Computed values

compound  symmetry  system  method  remark  lowest zone-center optical phonon frequency (negative if imaginary) [cm⁻¹]
CaMgGa2Al  I-4m2  -  optB88-vdW  -  103.5
Y2IrPd3  R-3m  -  PET-OMat-S (machine-learned potential)  -  16.31
TiTaFeIr  F-43m  -  GGA-PBEsol  -  153.1
Li6WO6  R-3  at the lattice parameters of Li6UO6  GGA-PBEsol  doubtful  31.92
Ta2NbB4  Immm  -  PET-OMat-S (machine-learned potential)  -  146.0
Cr5Ni3  Cmmm  -  MACE-MPA-0 (machine-learned potential)  -  96.94
MgIn2Se2S2  C2  -  MACE-MPA-0+D3(BJ) (machine-learned potential)  -  69.70
Al3N2As  I-4m2  (001) biaxial strain, ε = +1.5%  GGA-PBEsol  -  134.5